First-principles data

Calculations on a Ge vacancy near the interface of pseudomorphic Si on Si0.75Ge0.25(001) (2.1 Å into the Si0.75Ge0.25 from interface 1, at a site bonded to 4 Si) with HSE06 (remark: one site in one model; a nearby site is lower; a lower state of another sort isn't counted; this method missed its lab check) yield a transition level above valence band of Si0.75Ge0.25 (+1/0) of 0.03 eV, a transition level below conduction band of Si0.75Ge0.25 (+1/0) of 0.98 eV, a transition level above valence band of Si (+1/0) of 0.19 eV, a transition level below conduction band of Si (+1/0) of 0.79 eV, a transition level above valence band of Si0.75Ge0.25 (0/-1) of 0.47 eV and a transition level below conduction band of Si0.75Ge0.25 (0/-1) of 0.54 eV.
Calculations on an O vacancy near the interface of SiO2 on Si0.75Ge0.25(110) strained to Si (3.4 Å into the amorphous SiO2 from interface 2, at a site bonded to 2 Si) with r²SCAN (remark: one site in one model; one charge is only metastable; the carrier is trapped on other atoms nearby; its rebonding leaves an atom further out short of a bond; the same calculation in HSE06 missed its lab check) yield a transition level above valence band of Si0.75Ge0.25 (+2/+1) of -0.02 eV and a transition level above valence band of Si0.75Ge0.25 (+1/0) of -1.23 eV.